Calculated properties

Compound & Symmetry & Case & Theory & Calculated E_g [eV] & lab value \\
\hline
GaAl2PAs2 & P3m1 & under an applied pressure of 6 GPa & HSE06@PBE & 1.84 & - \\
YGa2N3 & Immm & - & HSE06 & 2.11 & - \\
La4Rh3 & I-43d & +1.5% (110) biaxial strain, out-of-plane dimension fixed & r2SCAN & 0.00 & - \\
TiMoS2Se2 & Pm & - & HSE06 & 0.00 & - \\
In4AsSb3 & P-4m2 & at 3 GPa & HSE06 & 0.15 & - \\
ScZnTlC2 & P-4m2 & constrained to the ScZnInC2 lattice & RPBE & 0.00 & - \\
ordered Sn0.5Si0.5O2 & Pmmm & - & HSE06@PBE & 3.28 & - \\
wurtzite aluminum antimonide & - & - & GW (G0W0 from PBEsol) & 1.50 & AlSb (zincblende, F-43m): band gap 1.62 eV \\
Bi2Se2Te & - & 2D form, biaxial strain ε_∥ = -1% & HSE06@PBE & 1.68 & - \\
InTe (indium monotelluride) & - & 2D form, biaxial strain ε_∥ = -1% & PW91 & 1.56 & - \\
CuBiO2 & P3m1 & under an applied pressure of 8 GPa & GW (G0W0 from PBE) & 1.49 & - \\
Hf4AlC3 & P6_3/mmc & - & PBE & 0.00 & - \\